Mg₆O₈Zr (Fm-3m), H in an interstitial position (Hᵢ) by DD-RSH-CAM (remark: The perfect crystal gains by a distortion that a defect or a carrier set off in another calculation, so it is probably unstable at 0 K, and these numbers are for the undistorted form) → (+/-) CTL above the VBM 6.43 eV, (+/-) CTL below the CBM 1.70 eV
BeSe₄Zn₃ (P-43m), antisite Zn on the Se sublattice (Zn_Se) by r2SCAN with HSE06 band edges → (2+/+) CTL above the VBM 1.27 eV, (2+/+) CTL below the CBM 1.71 eV, (+/0) CTL above the VBM 1.49 eV, (+/0) CTL below the CBM 1.50 eV, (0/-) CTL above the VBM 2.22 eV, (0/-) CTL below the CBM 0.77 eV